Relaxed structures from a DFT study of the etch step (*N)2(*NH)SiF + HCl(g) → (*N)2SiClF···*NH2 (HCl adding across the Si-N back bond (to *NH)) on amorphous Si3N4 with 4.3 NH2 and 4.3 NH per nm²

They can include metastable forms, forms that only their symmetry keeps from distorting, and reference structures, such as a clean host or a free molecule. Many lattices were held, and may come from another functional. Learned potentials proposed many of the starting structures, and made any amorphous part.

A slab (1 Cl, 1 F, 27 H, 45 N and 31 Si atoms), relaxed in r2SCAN+rVV10 with the first 39 atoms held:
105
Lattice="10.7284 0 0 0.5929 10.8538 0 0 0 22.5" pbc="T T F"
H 2.188 4.547 6
H 5.754 2.33 6.18
H 10.494 4.261 6.169
H 3.997 7.335 6.398
H 6.981 8.052 6.418
H 3.483 2.948 6.589
H 6.258 10.457 6.727
H 5.228 4.859 6.786
Si 1.007 4.577 6.898
H 1.956 8.568 7.009
H 10.335 1.802 7.179
N 3.734 6.919 7.282
Si 5.192 1.868 7.478
N 3.711 2.662 7.536
N 8.811 6.255 7.483
H 2.967 10.382 7.474
N 5.474 0.144 7.553
H 8.732 0.884 7.606
H 11.187 8.916 7.608
N 0.959 6.191 7.706
Si 7.428 7.49 7.714
N 8.138 0.096 7.828
Si 4.791 5.75 7.882
Si 2.231 7.385 7.867
N 10.335 8.554 8.019
N 1.193 3.546 8.275
Si 10.277 6.88 8.401
N 3.258 10.443 8.433
Si 10.619 2.415 8.501
N 6.178 6.616 8.522
Si 6.697 0.455 8.707
N 6.376 2.136 8.839
Si 2.889 3.427 8.774
Si 9.291 9.658 8.783
Si 8.696 4.95 8.914
N 7.897 8.588 8.904
N 9.094 3.269 8.985
N 3.942 4.813 9.137
N 2.371 7.853 9.543
Si 2.259 0.797 9.616
N 0.539 1.148 9.571
Si 3.478 9.261 9.632
Si 7.499 3.028 9.823
N 9.8 5.961 9.785
N 7.271 4.736 9.89
N 3.082 2.265 9.995
N 4.976 8.636 10.011
Si 6.636 8.907 10.039
Si 6.425 6.198 10.221
N 7.095 10.526 10.34
N 9.64 10.546 10.309
Si 3.914 5.097 10.826
N 3.411 10.559 10.805
Si 10.52 0.283 10.909
Si 1.958 7.07 11.104
N 7.036 7.587 11.101
N 5.007 6.286 11.243
N 2.289 5.347 11.264
N 7.765 2.431 11.44
Si 10.029 5.747 11.451
Si 8.424 10.335 11.49
Si 3.622 2.456 11.628
N 4.625 3.797 11.649
Si 4.696 7.946 11.62
N 0.959 9.687 11.6
N 11.1 7.063 11.747
N 10.526 4.112 11.816
N 3.029 7.999 12.144
N 4.719 1.262 12.196
N 10.438 1.359 12.29
Si 9.412 2.801 12.302
N 8.949 8.876 12.349
Si 4.346 10.703 12.26
Si 6.406 1.755 12.428
Si 1.454 4.267 12.398
Si 10.627 8.583 12.416
N 8.71 6.019 12.502
N 2.195 2.689 12.571
H 4.913 4.097 12.575
Si 7.918 7.51 12.555
N 5.264 9.288 12.596
Si 2.127 9.37 12.845
N 7.282 0.354 12.918
H 8.617 5.317 13.239
Si 1.24 1.407 13.251
N 2.926 10.837 13.318
H 7.304 10.516 13.408
H 5.564 9.072 13.544
F 6.25 2.745 13.686
N 8.93 3.309 13.87
N 1.618 4.996 13.941
N 0.842 8.819 13.862
H 1.365 5.97 14.039
N 7.08 7.67 14.058
H 8.171 0.352 14.307
H 8.151 2.878 14.344
H 9.725 3.344 14.503
H 6.636 6.849 14.451
H 1.332 4.454 14.746
H 0.892 8.239 14.685
N 0.741 1.872 14.826
H 7.607 8.144 14.784
H 10.676 1.349 15.19
H 1.484 1.854 15.516
Cl 8.538 0.159 15.61

A slab (1 Cl, 1 F, 27 H, 45 N and 31 Si atoms), relaxed in r2SCAN+rVV10 with the first 39 atoms held:
105
Lattice="10.7284 0 0 0.5929 10.8538 0 0 0 22.5" pbc="T T F"
H 2.188 4.547 6
H 5.754 2.33 6.18
H 10.494 4.261 6.169
H 3.997 7.335 6.398
H 6.981 8.052 6.418
H 3.483 2.948 6.589
H 6.258 10.457 6.727
H 5.228 4.859 6.786
Si 1.007 4.577 6.898
H 1.956 8.568 7.009
H 10.335 1.802 7.179
N 3.734 6.919 7.282
Si 5.192 1.868 7.478
N 3.711 2.662 7.536
N 8.811 6.255 7.483
H 2.967 10.382 7.474
N 5.474 0.144 7.553
H 8.732 0.884 7.606
H 11.187 8.916 7.608
N 0.959 6.191 7.706
Si 7.428 7.49 7.714
N 8.138 0.096 7.828
Si 4.791 5.75 7.882
Si 2.231 7.385 7.867
N 10.335 8.554 8.019
N 1.193 3.546 8.275
Si 10.277 6.88 8.401
N 3.258 10.443 8.433
Si 10.619 2.415 8.501
N 6.178 6.616 8.522
Si 6.697 0.455 8.707
N 6.376 2.136 8.839
Si 2.889 3.427 8.774
Si 9.291 9.658 8.783
Si 8.696 4.95 8.914
N 7.897 8.588 8.904
N 9.094 3.269 8.985
N 3.942 4.813 9.137
N 2.371 7.853 9.543
Si 2.258 0.799 9.612
N 0.54 1.148 9.568
Si 3.472 9.262 9.636
Si 7.5 3.028 9.822
N 9.797 5.963 9.785
N 7.272 4.735 9.893
N 3.076 2.268 9.998
N 4.975 8.645 10.021
Si 6.634 8.901 10.037
Si 6.425 6.199 10.224
N 7.094 10.523 10.346
N 9.647 10.552 10.301
Si 3.912 5.098 10.827
N 3.404 10.563 10.804
Si 10.527 0.283 10.91
Si 1.957 7.074 11.11
N 7.029 7.592 11.108
N 5.005 6.285 11.241
N 2.288 5.349 11.271
N 7.756 2.422 11.438
Si 10.024 5.755 11.454
Si 8.432 10.317 11.463
Si 3.6 2.46 11.635
Si 4.703 7.947 11.628
N 0.961 9.684 11.597
N 4.617 3.796 11.663
N 11.096 7.069 11.747
N 10.521 4.122 11.82
N 3.033 8.004 12.147
N 4.706 1.265 12.188
N 10.425 1.36 12.281
Si 9.417 2.81 12.309
N 8.946 8.885 12.337
Si 4.331 10.705 12.261
Si 6.372 1.801 12.408
Si 1.448 4.272 12.41
Si 10.625 8.589 12.425
N 8.702 6.025 12.502
N 2.179 2.686 12.581
H 4.872 4.108 12.597
Si 7.913 7.516 12.569
N 5.268 9.297 12.615
N 7.198 0.324 12.912
Si 2.123 9.371 12.855
H 8.599 5.316 13.232
H 7.103 10.491 13.25
Si 1.221 1.402 13.271
N 2.924 10.837 13.322
H 5.439 9.063 13.591
F 6.254 2.746 13.688
H 7.872 0.377 13.839
N 8.924 3.322 13.868
N 1.609 4.997 13.949
N 0.84 8.82 13.858
H 1.373 5.972 14.067
N 7.1 7.669 14.077
H 8.281 2.75 14.406
H 9.747 3.455 14.453
H 6.809 6.824 14.551
H 7.541 8.298 14.743
N 0.685 1.826 14.831
H 1.375 4.447 14.764
H 0.824 8.371 14.759
H 10.555 1.349 15.13
Cl 8.505 0.242 15.461
H 1.378 1.75 15.566

A slab (1 Cl, 1 F, 27 H, 45 N and 31 Si atoms), relaxed in r2SCAN+rVV10 with the first 39 atoms held:
105
Lattice="10.7284 0 0 0.5929 10.8538 0 0 0 22.5" pbc="T T F"
H 2.188 4.547 6
H 5.754 2.33 6.18
H 10.494 4.261 6.169
H 3.997 7.335 6.398
H 6.981 8.052 6.418
H 3.483 2.948 6.589
H 6.258 10.457 6.727
H 5.228 4.859 6.786
Si 1.007 4.577 6.898
H 1.956 8.568 7.009
H 10.335 1.802 7.179
N 3.734 6.919 7.282
Si 5.192 1.868 7.478
N 3.711 2.662 7.536
N 8.811 6.255 7.483
H 2.967 10.382 7.474
N 5.474 0.144 7.553
H 8.732 0.884 7.606
H 11.187 8.916 7.608
N 0.959 6.191 7.706
Si 7.428 7.49 7.714
N 8.138 0.096 7.828
Si 4.791 5.75 7.882
Si 2.231 7.385 7.867
N 10.335 8.554 8.019
N 1.193 3.546 8.275
Si 10.277 6.88 8.401
N 3.258 10.443 8.433
Si 10.619 2.415 8.501
N 6.178 6.616 8.522
Si 6.697 0.455 8.707
N 6.376 2.136 8.839
Si 2.889 3.427 8.774
Si 9.291 9.658 8.783
Si 8.696 4.95 8.914
N 7.897 8.588 8.904
N 9.094 3.269 8.985
N 3.942 4.813 9.137
N 2.371 7.853 9.543
Si 2.259 0.794 9.615
N 0.536 1.141 9.566
Si 3.487 9.259 9.634
Si 7.501 3.036 9.812
N 9.803 5.956 9.785
N 7.267 4.736 9.876
N 3.074 2.265 9.995
N 4.98 8.626 10.025
Si 6.64 8.888 10.053
Si 6.428 6.199 10.221
N 9.634 10.539 10.318
N 7.092 10.517 10.366
Si 3.916 5.104 10.825
N 3.417 10.56 10.803
Si 10.524 0.271 10.904
Si 1.952 7.074 11.107
N 7.082 7.563 11.081
N 5.011 6.288 11.246
N 2.289 5.35 11.269
N 7.767 2.46 11.432
Si 10.026 5.742 11.448
Si 8.416 10.298 11.492
Si 3.622 2.455 11.623
N 4.624 3.8 11.649
Si 4.69 7.941 11.648
N 0.951 9.675 11.601
N 10.526 4.111 11.83
N 11.092 7.06 11.759
N 4.737 1.264 12.166
N 3.02 7.994 12.154
N 10.454 1.349 12.282
Si 9.427 2.788 12.296
Si 4.369 10.694 12.258
Si 6.382 1.829 12.408
Si 1.461 4.27 12.407
Si 10.612 8.581 12.429
N 8.926 8.878 12.383
N 8.69 5.984 12.489
N 2.201 2.69 12.575
H 4.878 4.11 12.583
Si 7.891 7.486 12.586
N 5.285 9.278 12.588
Si 2.125 9.368 12.847
N 7.31 0.412 12.946
Si 1.264 1.393 13.242
N 2.935 10.83 13.3
H 8.803 5.482 13.363
H 8.126 0.777 13.465
F 6.225 2.828 13.65
H 5.524 9.22 13.584
H 7.366 10.713 13.728
N 8.909 2.928 13.918
N 1.623 5.001 13.943
N 0.83 8.837 13.87
H 1.453 5.992 14.035
N 7.113 7.48 14.08
H 8.057 3.38 14.204
H 6.685 6.651 14.462
H 9.644 2.971 14.615
H 0.876 8.258 14.696
H 6.961 8.309 14.657
N 0.776 1.831 14.835
H 1.328 4.488 14.763
H 0.084 1.206 15.237
Cl 6.41 10.363 15.312
H 1.564 1.863 15.477

A slab (1 Cl, 1 F, 27 H, 45 N and 31 Si atoms), relaxed in r2SCAN+rVV10 with the first 39 atoms held:
105
Lattice="10.7284 0 0 0.5929 10.8538 0 0 0 22.5" pbc="T T F"
H 2.188 4.547 6
H 5.754 2.33 6.18
H 10.494 4.261 6.169
H 3.997 7.335 6.398
H 6.981 8.052 6.418
H 3.483 2.948 6.589
H 6.258 10.457 6.727
H 5.228 4.859 6.786
Si 1.007 4.577 6.898
H 1.956 8.568 7.009
H 10.335 1.802 7.179
N 3.734 6.919 7.282
Si 5.192 1.868 7.478
N 3.711 2.662 7.536
N 8.811 6.255 7.483
H 2.967 10.382 7.474
N 5.474 0.144 7.553
H 8.732 0.884 7.606
H 11.187 8.916 7.608
N 0.959 6.191 7.706
Si 7.428 7.49 7.714
N 8.138 0.096 7.828
Si 4.791 5.75 7.882
Si 2.231 7.385 7.867
N 10.335 8.554 8.019
N 1.193 3.546 8.275
Si 10.277 6.88 8.401
N 3.258 10.443 8.433
Si 10.619 2.415 8.501
N 6.178 6.616 8.522
Si 6.697 0.455 8.707
N 6.376 2.136 8.839
Si 2.889 3.427 8.774
Si 9.291 9.658 8.783
Si 8.696 4.95 8.914
N 7.897 8.588 8.904
N 9.094 3.269 8.985
N 3.942 4.813 9.137
N 2.371 7.853 9.543
Si 2.208 0.773 9.624
N 0.485 1.08 9.59
Si 3.514 9.245 9.625
Si 7.537 3 9.776
N 9.824 5.938 9.774
N 7.281 4.706 9.913
N 3.062 2.229 10.007
N 5.035 8.666 10.074
Si 6.732 8.955 10.148
Si 6.475 6.21 10.216
N 7.02 10.668 10.305
N 9.581 10.427 10.411
Si 3.97 5.047 10.841
N 3.299 10.504 10.825
Si 10.515 0.117 10.967
Si 1.945 7.016 11.108
N 7.166 7.576 11.122
Si 7.726 0.431 11.243
N 8.109 2.151 11.176
N 2.34 5.299 11.281
N 5.065 6.254 11.253
Si 10.037 5.631 11.427
Si 3.638 2.381 11.648
N 4.653 3.704 11.615
Si 4.685 7.898 11.638
N 10.605 4.007 11.738
N 11.091 6.935 11.811
N 0.842 9.529 11.779
Si 9.526 2.68 12.168
N 3.019 7.929 12.15
N 10.506 1.236 12.319
Si 4.191 10.564 12.298
N 4.548 1.108 12.367
H 5.187 3.919 12.447
Si 1.493 4.202 12.392
N 8.658 5.762 12.413
N 2.217 2.617 12.605
N 5.22 9.217 12.637
Si 7.845 7.223 12.658
Si 10.615 8.359 12.662
N 7.269 0.273 12.929
Si 2.088 9.229 12.94
H 8.585 5.009 13.102
N 8.983 8.424 13.078
Si 1.261 1.33 13.282
H 8.591 9.326 13.341
N 2.843 10.709 13.388
Si 5.837 1.062 13.451
H 8.043 0.518 13.55
H 5.438 9.008 13.607
N 8.885 3.145 13.694
F 6.123 2.584 13.883
N 1.587 4.922 13.947
H 6.053 6.33 13.935
H 7.971 2.875 14.015
H 1.293 5.885 14.029
N 6.707 7.103 13.95
N 0.942 8.593 14.032
H 9.561 3.21 14.446
H 1.253 4.368 14.726
H 1.085 7.967 14.809
N 0.76 1.846 14.853
H 7.084 7.207 14.883
Cl 5.334 0.236 15.27
H 10.785 1.252 15.279
H 1.53 1.93 15.509

A slab (1 Cl, 1 F, 27 H, 45 N and 31 Si atoms), relaxed in r2SCAN+rVV10 with the first 39 atoms held:
105
Lattice="10.7284 0 0 0.5929 10.8538 0 0 0 22.5" pbc="T T F"
H 2.188 4.547 6
H 5.754 2.33 6.18
H 10.494 4.261 6.169
H 3.997 7.335 6.398
H 6.981 8.052 6.418
H 3.483 2.948 6.589
H 6.258 10.457 6.727
H 5.228 4.859 6.786
Si 1.007 4.577 6.898
H 1.956 8.568 7.009
H 10.335 1.802 7.179
N 3.734 6.919 7.282
Si 5.192 1.868 7.478
N 3.711 2.662 7.536
N 8.811 6.255 7.483
H 2.967 10.382 7.474
N 5.474 0.144 7.553
H 8.732 0.884 7.606
H 11.187 8.916 7.608
N 0.959 6.191 7.706
Si 7.428 7.49 7.714
N 8.138 0.096 7.828
Si 4.791 5.75 7.882
Si 2.231 7.385 7.867
N 10.335 8.554 8.019
N 1.193 3.546 8.275
Si 10.277 6.88 8.401
N 3.258 10.443 8.433
Si 10.619 2.415 8.501
N 6.178 6.616 8.522
Si 6.697 0.455 8.707
N 6.376 2.136 8.839
Si 2.889 3.427 8.774
Si 9.291 9.658 8.783
Si 8.696 4.95 8.914
N 7.897 8.588 8.904
N 9.094 3.269 8.985
N 3.942 4.813 9.137
N 2.371 7.853 9.543
Si 2.238 0.809 9.599
N 0.525 1.141 9.583
Si 3.443 9.272 9.654
Si 7.494 3.032 9.826
N 9.795 5.964 9.782
N 7.27 4.745 9.884
N 3.073 2.27 9.991
N 4.969 8.686 10.03
Si 6.629 8.932 10.012
Si 6.419 6.197 10.218
N 7.118 10.534 10.348
N 9.685 10.473 10.318
Si 3.908 5.074 10.824
N 3.359 10.581 10.798
Si 10.555 0.225 10.956
Si 1.984 7.093 11.118
N 5.004 6.256 11.217
N 6.916 7.651 11.166
N 2.302 5.354 11.287
N 7.737 2.438 11.435
Si 10.046 5.749 11.447
Si 8.457 10.272 11.495
Si 3.607 2.458 11.623
N 4.632 3.78 11.648
Si 4.747 7.913 11.594
N 0.392 7.06 11.726
N 10.526 4.112 11.821
N 1.01 9.686 11.754
N 3.08 8.015 12.129
N 4.69 1.233 12.162
N 10.414 1.363 12.29
Si 9.396 2.801 12.286
N 8.974 8.819 12.332
Si 4.21 10.763 12.261
Si 6.396 1.679 12.409
Si 1.448 4.283 12.414
Si 10.656 8.555 12.438
N 8.686 6.007 12.45
N 2.183 2.693 12.567
H 4.935 4.079 12.57
Si 7.92 7.499 12.567
N 5.168 9.313 12.748
N 7.203 0.237 12.851
H 6.147 9.59 12.879
Si 2.168 9.256 13.148
Si 1.207 1.419 13.246
H 8.577 5.298 13.179
N 2.282 0.02 13.35
F 6.249 2.614 13.714
H 4.829 9.018 13.703
H 7.646 0.11 13.751
N 8.894 3.317 13.843
N 1.498 5.054 13.941
N 7.056 7.668 14.028
N 0.733 8.717 13.956
H 2.03 5.903 14.076
H 8.07 2.967 14.304
H 6.374 6.999 14.36
H 9.655 3.468 14.496
H 0.785 8.038 14.702
N 0.71 1.907 14.822
H 1.466 4.49 14.777
H 7.496 8.137 14.806
Cl 3.459 8.452 15.07
H 10.613 1.432 15.168
H 1.44 1.814 15.52

A slab (1 Cl, 1 F, 27 H, 45 N and 31 Si atoms), relaxed in r2SCAN+rVV10 with the first 39 atoms held:
105
Lattice="10.7284 0 0 0.5929 10.8538 0 0 0 22.5" pbc="T T F"
H 2.188 4.547 6
H 5.754 2.33 6.18
H 10.494 4.261 6.169
H 3.997 7.335 6.398
H 6.981 8.052 6.418
H 3.483 2.948 6.589
H 6.258 10.457 6.727
H 5.228 4.859 6.786
Si 1.007 4.577 6.898
H 1.956 8.568 7.009
H 10.335 1.802 7.179
N 3.734 6.919 7.282
Si 5.192 1.868 7.478
N 3.711 2.662 7.536
N 8.811 6.255 7.483
H 2.967 10.382 7.474
N 5.474 0.144 7.553
H 8.732 0.884 7.606
H 11.187 8.916 7.608
N 0.959 6.191 7.706
Si 7.428 7.49 7.714
N 8.138 0.096 7.828
Si 4.791 5.75 7.882
Si 2.231 7.385 7.867
N 10.335 8.554 8.019
N 1.193 3.546 8.275
Si 10.277 6.88 8.401
N 3.258 10.443 8.433
Si 10.619 2.415 8.501
N 6.178 6.616 8.522
Si 6.697 0.455 8.707
N 6.376 2.136 8.839
Si 2.889 3.427 8.774
Si 9.291 9.658 8.783
Si 8.696 4.95 8.914
N 7.897 8.588 8.904
N 9.094 3.269 8.985
N 3.942 4.813 9.137
N 2.371 7.853 9.543
Si 2.259 0.794 9.618
N 0.537 1.14 9.567
Si 3.484 9.259 9.628
Si 7.496 3.033 9.819
N 9.803 5.96 9.784
N 7.272 4.74 9.888
N 3.082 2.263 10
N 4.978 8.625 9.997
Si 6.636 8.915 10.041
Si 6.424 6.201 10.216
N 7.098 10.533 10.348
N 9.641 10.515 10.315
Si 3.918 5.094 10.826
N 3.424 10.557 10.805
Si 10.515 0.271 10.904
Si 1.962 7.065 11.101
N 7.036 7.589 11.099
N 5.011 6.281 11.247
N 2.292 5.342 11.263
N 7.765 2.441 11.426
Si 10.038 5.739 11.448
Si 8.427 10.32 11.514
Si 3.63 2.453 11.632
N 4.632 3.792 11.641
Si 4.696 7.943 11.615
N 0.959 9.684 11.613
N 10.533 4.104 11.809
N 11.108 7.053 11.753
N 3.03 7.995 12.14
N 4.72 1.269 12.251
N 10.451 1.359 12.273
Si 9.414 2.788 12.287
Si 4.357 10.695 12.264
Si 6.445 1.729 12.441
Si 1.458 4.262 12.397
Si 10.634 8.57 12.422
N 8.956 8.855 12.378
N 8.726 6.014 12.505
Si 7.918 7.494 12.546
N 2.207 2.687 12.585
H 4.95 4.09 12.558
N 5.258 9.278 12.585
Si 2.134 9.365 12.845
N 7.365 0.38 12.894
Si 1.239 1.399 13.236
H 8.589 5.287 13.21
N 2.928 10.835 13.312
H 5.748 9.107 13.459
F 6.275 2.739 13.688
H 7.828 10.679 13.729
N 8.941 3.307 13.858
N 1.617 4.979 13.946
N 0.851 8.806 13.876
N 7.026 7.629 14.029
H 1.32 5.936 14.071
H 8.178 2.858 14.342
H 6.418 6.852 14.267
H 9.742 3.395 14.476
H 4.248 1.8 14.589
H 0.947 8.157 14.643
N 0.728 1.84 14.82
H 1.404 4.408 14.753
H 7.603 7.835 14.837
H 10.654 1.317 15.152
H 1.469 1.773 15.511
Cl 4.132 1.82 15.875

A slab (1 Cl, 1 F, 27 H, 45 N and 31 Si atoms), relaxed in r2SCAN+rVV10 with the first 39 atoms held:
105
Lattice="10.7284 0 0 0.5929 10.8538 0 0 0 22.5" pbc="T T F"
H 2.188 4.547 6
H 5.754 2.33 6.18
H 10.494 4.261 6.169
H 3.997 7.335 6.398
H 6.981 8.052 6.418
H 3.483 2.948 6.589
H 6.258 10.457 6.727
H 5.228 4.859 6.786
Si 1.007 4.577 6.898
H 1.956 8.568 7.009
H 10.335 1.802 7.179
N 3.734 6.919 7.282
Si 5.192 1.868 7.478
N 3.711 2.662 7.536
N 8.811 6.255 7.483
H 2.967 10.382 7.474
N 5.474 0.144 7.553
H 8.732 0.884 7.606
H 11.187 8.916 7.608
N 0.959 6.191 7.706
Si 7.428 7.49 7.714
N 8.138 0.096 7.828
Si 4.791 5.75 7.882
Si 2.231 7.385 7.867
N 10.335 8.554 8.019
N 1.193 3.546 8.275
Si 10.277 6.88 8.401
N 3.258 10.443 8.433
Si 10.619 2.415 8.501
N 6.178 6.616 8.522
Si 6.697 0.455 8.707
N 6.376 2.136 8.839
Si 2.889 3.427 8.774
Si 9.291 9.658 8.783
Si 8.696 4.95 8.914
N 7.897 8.588 8.904
N 9.094 3.269 8.985
N 3.942 4.813 9.137
N 2.371 7.853 9.543
Si 2.258 0.795 9.617
N 0.536 1.14 9.567
Si 3.484 9.258 9.627
Si 7.496 3.034 9.818
N 9.803 5.959 9.785
N 7.271 4.741 9.886
N 3.081 2.263 10.002
N 4.979 8.626 10
Si 6.638 8.915 10.042
Si 6.426 6.202 10.217
N 7.098 10.533 10.347
N 9.64 10.515 10.317
Si 3.919 5.094 10.825
N 3.417 10.556 10.803
Si 10.515 0.271 10.905
Si 1.961 7.067 11.102
N 7.039 7.589 11.099
N 5.012 6.281 11.247
N 2.294 5.343 11.265
N 7.765 2.447 11.426
Si 10.035 5.74 11.449
Si 8.425 10.322 11.517
Si 3.63 2.453 11.635
N 4.633 3.792 11.641
Si 4.698 7.942 11.617
N 0.958 9.685 11.616
N 10.531 4.105 11.813
N 11.106 7.055 11.754
N 3.029 7.995 12.142
N 4.721 1.264 12.242
N 10.452 1.36 12.275
Si 9.412 2.788 12.288
Si 4.357 10.692 12.254
Si 6.443 1.733 12.438
Si 1.457 4.264 12.396
Si 10.632 8.572 12.425
N 8.953 8.858 12.383
N 8.719 6.011 12.503
N 2.205 2.691 12.584
H 4.949 4.088 12.558
Si 7.917 7.495 12.552
N 5.259 9.279 12.583
Si 2.134 9.365 12.846
N 7.365 0.387 12.894
Si 1.243 1.399 13.231
H 8.597 5.292 13.219
N 2.93 10.837 13.311
H 5.704 9.11 13.481
F 6.259 2.741 13.687
H 7.807 10.692 13.73
N 8.937 3.298 13.862
N 1.613 4.989 13.944
N 0.853 8.806 13.878
H 1.339 5.957 14.042
N 7.032 7.624 14.035
H 8.167 2.849 14.336
H 6.488 6.819 14.324
H 9.733 3.37 14.487
H 0.948 8.156 14.645
H 4.653 1.085 14.65
H 1.332 4.441 14.747
N 0.736 1.839 14.821
H 7.574 7.949 14.825
H 10.666 1.309 15.153
H 1.473 1.765 15.515
Cl 5.024 0.459 15.717

A slab (1 Cl, 1 F, 27 H, 45 N and 31 Si atoms), relaxed in r2SCAN+rVV10 with the first 39 atoms held:
105
Lattice="10.7284 0 0 0.5929 10.8538 0 0 0 22.5" pbc="T T F"
H 2.188 4.547 6
H 5.754 2.33 6.18
H 10.494 4.261 6.169
H 3.997 7.335 6.398
H 6.981 8.052 6.418
H 3.483 2.948 6.589
H 6.258 10.457 6.727
H 5.228 4.859 6.786
Si 1.007 4.577 6.898
H 1.956 8.568 7.009
H 10.335 1.802 7.179
N 3.734 6.919 7.282
Si 5.192 1.868 7.478
N 3.711 2.662 7.536
N 8.811 6.255 7.483
H 2.967 10.382 7.474
N 5.474 0.144 7.553
H 8.732 0.884 7.606
H 11.187 8.916 7.608
N 0.959 6.191 7.706
Si 7.428 7.49 7.714
N 8.138 0.096 7.828
Si 4.791 5.75 7.882
Si 2.231 7.385 7.867
N 10.335 8.554 8.019
N 1.193 3.546 8.275
Si 10.277 6.88 8.401
N 3.258 10.443 8.433
Si 10.619 2.415 8.501
N 6.178 6.616 8.522
Si 6.697 0.455 8.707
N 6.376 2.136 8.839
Si 2.889 3.427 8.774
Si 9.291 9.658 8.783
Si 8.696 4.95 8.914
N 7.897 8.588 8.904
N 9.094 3.269 8.985
N 3.942 4.813 9.137
N 2.371 7.853 9.543
Si 2.271 0.798 9.615
N 0.549 1.145 9.56
Si 3.477 9.261 9.632
Si 7.494 3.038 9.816
N 9.802 5.952 9.786
N 7.269 4.742 9.882
N 3.094 2.264 9.995
N 4.975 8.632 9.991
Si 6.632 8.924 10.033
Si 6.42 6.204 10.218
N 7.106 10.538 10.342
N 9.649 10.539 10.303
Si 3.92 5.088 10.827
N 3.425 10.564 10.808
Si 10.536 0.262 10.889
Si 1.962 7.061 11.113
N 7.011 7.603 11.096
N 5.004 6.282 11.242
N 2.301 5.33 11.301
N 7.782 2.462 11.44
Si 10.005 5.766 11.457
Si 8.439 10.332 11.503
Si 3.647 2.455 11.624
N 4.659 3.789 11.628
Si 4.707 7.948 11.61
N 0.967 9.681 11.603
N 11.1 7.058 11.741
N 10.486 4.128 11.882
N 3.037 7.996 12.14
N 4.734 1.265 12.222
Si 9.432 2.753 12.233
N 10.485 1.36 12.256
N 8.96 8.87 12.34
Si 4.364 10.697 12.269
Si 6.433 1.724 12.45
Si 1.429 4.27 12.434
Si 10.633 8.574 12.418
H 5.002 4.083 12.536
N 8.663 6.019 12.478
Si 7.899 7.528 12.538
N 2.219 2.707 12.563
N 5.259 9.28 12.591
Si 2.13 9.354 12.849
N 7.384 0.393 12.894
Si 1.29 1.406 13.234
N 2.927 10.829 13.317
H 8.864 5.705 13.443
H 5.792 9.123 13.447
F 6.315 2.744 13.696
H 7.807 10.65 13.695
N 0.846 8.802 13.869
N 9.065 2.951 14.013
N 1.368 4.87 14.023
N 7.037 7.695 14.031
H 6.314 6.991 14.168
H 8.219 2.48 14.325
H 9.035 3.928 14.406
H 0.536 5.292 14.44
H 9.899 2.496 14.498
H 2.209 5.179 14.49
H 0.907 8.109 14.604
N 0.758 1.835 14.827
H 7.683 7.551 14.811
H 1.239 2.639 15.222
H 0.734 1.073 15.495
Cl 9.315 5.668 15.521

A slab (1 F, 26 H, 45 N and 31 Si atoms), relaxed in r2SCAN+rVV10 with the first 39 atoms held:
103
Lattice="10.7284 0 0 0.5929 10.8538 0 0 0 22.5" pbc="T T F"
H 2.188 4.547 6
H 5.754 2.33 6.18
H 10.494 4.261 6.169
H 3.997 7.335 6.398
H 6.981 8.052 6.418
H 3.483 2.948 6.589
H 6.258 10.457 6.727
H 5.228 4.859 6.786
Si 1.007 4.577 6.898
H 1.956 8.568 7.009
H 10.335 1.802 7.179
N 3.734 6.919 7.282
Si 5.192 1.868 7.478
N 3.711 2.662 7.536
N 8.811 6.255 7.483
H 2.967 10.382 7.474
N 5.474 0.144 7.553
H 8.732 0.884 7.606
H 11.187 8.916 7.608
N 0.959 6.191 7.706
Si 7.428 7.49 7.714
N 8.138 0.096 7.828
Si 4.791 5.75 7.882
Si 2.231 7.385 7.867
N 10.335 8.554 8.019
N 1.193 3.546 8.275
Si 10.277 6.88 8.401
N 3.258 10.443 8.433
Si 10.619 2.415 8.501
N 6.178 6.616 8.522
Si 6.697 0.455 8.707
N 6.376 2.136 8.839
Si 2.889 3.427 8.774
Si 9.291 9.658 8.783
Si 8.696 4.95 8.914
N 7.897 8.588 8.904
N 9.094 3.269 8.985
N 3.942 4.813 9.137
N 2.371 7.853 9.543
Si 2.261 0.795 9.619
N 0.539 1.142 9.568
Si 3.483 9.261 9.629
Si 7.495 3.032 9.822
N 9.803 5.957 9.783
N 7.271 4.74 9.887
N 3.082 2.265 10
N 4.977 8.626 9.998
Si 6.636 8.917 10.039
Si 6.425 6.201 10.217
N 7.103 10.532 10.345
N 9.644 10.519 10.313
Si 3.92 5.092 10.826
N 3.419 10.555 10.808
Si 10.517 0.276 10.904
Si 1.961 7.068 11.097
N 7.03 7.593 11.101
N 5.011 6.281 11.248
N 2.297 5.344 11.273
N 7.761 2.442 11.433
Si 10.039 5.742 11.448
Si 8.43 10.325 11.511
Si 3.635 2.449 11.632
N 4.632 3.792 11.643
Si 4.7 7.943 11.614
N 0.961 9.692 11.618
N 11.105 7.062 11.731
N 10.531 4.104 11.812
N 3.03 7.988 12.147
N 4.731 1.259 12.212
N 10.451 1.363 12.276
Si 9.411 2.79 12.288
Si 4.361 10.698 12.265
Si 1.452 4.263 12.395
Si 10.638 8.57 12.415
N 8.96 8.858 12.37
Si 6.435 1.724 12.45
N 8.72 6.015 12.496
Si 7.924 7.499 12.541
N 2.206 2.687 12.58
H 4.967 4.082 12.555
N 5.254 9.276 12.59
Si 2.134 9.363 12.848
N 7.367 0.379 12.896
Si 1.245 1.397 13.233
H 8.601 5.3 13.215
N 2.931 10.833 13.32
H 5.76 9.109 13.456
F 6.263 2.717 13.711
H 7.821 10.662 13.718
N 8.94 3.315 13.857
N 1.491 5.028 13.936
N 0.854 8.786 13.874
H 1.959 5.919 14.016
N 7.049 7.644 14.037
H 6.462 6.856 14.29
H 8.199 2.849 14.358
H 9.733 3.489 14.465
H 0.951 8.071 14.582
N 0.736 1.828 14.825
H 1.624 4.45 14.753
H 7.65 7.851 14.826
H 10.605 1.376 15.116
H 1.44 1.663 15.535
